First-principles data

Pb3Si2B6O16 [P-1] / r2SCAN shifted to the HSE06 gap / refractive index at 589 nm in a direction 14° from the b axis: 1.88 / refractive index at 46° from [001] at a wavelength of 589 nm: 1.90 / refractive index at 589 nm in a direction 29° from the a axis: 1.91
Pb3O2Br2 [Pnma] / r2SCAN+rVV10 / elastic constant C11: 47.9 GPa / elastic constant C12: 17.4 GPa / elastic constant C13: 15.8 GPa / elastic constant C22: 82.6 GPa / elastic constant C23: 10.9 GPa / elastic constant C33: 42.0 GPa
CoFeP2O7 [P1] / r2SCAN+U / logarithmic volume derivative of the magnetic moment: 0.03 / hydrostatic bulk modulus: 114 GPa
NaFeGe2O6 pyroxene / HSE06 / computed smallest direct gap: 4.18 eV
RbNaTiS3 [Cmcm] / r2SCAN+rVV10 / ΔE_f: -1.55 eV/atom
C14H10Cl2N2 [P2_1/c] / r2SCAN+rVV10 / zz component of the N electric-field-gradient tensor in its principal axis system: -10.1 ×10²¹ V/m² / N quadrupolar asymmetry parameter η_Q: 0.11 / N quadrupolar coupling magnitude: 4.99 MHz / frequency of the uppermost N NQR line: 3.88 MHz / zz component of the Cl electric-field-gradient tensor in its principal axis system: 34.0 ×10²¹ V/m² / Cl quadrupolar asymmetry parameter η_Q: 0.11
CrFe2Ir [I-4m2] / r²SCAN / net magnetization: 0.80 μB per atom
CuZn2F6 [P42/mnm] / HSE06 / computed smallest direct gap: 4.43 eV
C6H7N5O4S [P-1] / r2SCAN+rVV10 / hydrostatic bulk modulus: 16.1 GPa
La2AsBr2 [P-3m1] / r2SCAN+rVV10 / As quadrupolar coupling magnitude: 6.78 MHz / frequency of the uppermost As NQR line: 3.39 MHz / zz component of the Br electric-field-gradient tensor in its principal axis system: -1.17 ×10²¹ V/m² / Br quadrupolar asymmetry parameter η_Q: 0.00 / Br quadrupolar coupling magnitude: 8.73 MHz / frequency of the uppermost Br NQR line: 4.37 MHz
ScNb3Se6 [P6_3/mcm] / r²SCAN / splitting of the top two valence bands: 0.22 eV
Ba2CdUO6 [Fm-3m] / r2SCAN shifted to the HSE06 gap / n_∞: 2.01 / optical permittivity ε_opt: 4.04 / index of refraction at 589 nm: 2.05 / constringence: 34 / direct-transition absorption onset at α = 1 × 10⁴ cm⁻¹: 4.62 eV / computed energy difference ΔE (absorption onset minus band gap): 0.95 eV